r²SCAN+rVV10 gives La4Sb2N2Se (C2/m) an ε$_1$ at 633 nm of 10 and an absorptive part ε$_2$ of the complex permittivity for 633 nm light of 3.1.